Computed values

According to DFT (PBEsol), Cd4HgTe5 in Cm has a conduction-band effective mass of 0.03 m0. At the rev-vdW-DF2 level, orthorhombic AuN₂ in No. 69 shows a mean density of states in a window of roughly ±0.2 eV centred on EF of 0.662 states/eV per atom and an average vF of 3.782 10⁵ m/s. According to DFT-LDA, a nanosheet of VWSe₄ (isotropic in-plane strain of +2%) has a work function φ of 5.65 eV. At the r²SCAN+rVV10 level, monoclinic TiPtS₄ in No. 12 shows a conduction-band effective mass of 0.44 m0. At the DFT (PBE) level, stannite-type Cu₂HgSiTe₄ (-0.75% uniaxial deformation along [110]) shows a strain energy of 0.329 meV/atom. According to HSE06 hybrid DFT, cubic Na₃AuO in No. 221 has a calculated Eg of 1.78 eV. According to PBE+D3(BJ), orthorhombic WMo₃S₈ in No. 44 (+1.8% shear deformation between [100] and [001]) (remark: doubtful) has a conduction-band effective mass of 0.58 m0. At the r²SCAN+rVV10 level, rhombohedral GeBi₂P₂I₂ in No. 166 shows a volume of 28.5 A^3/atom.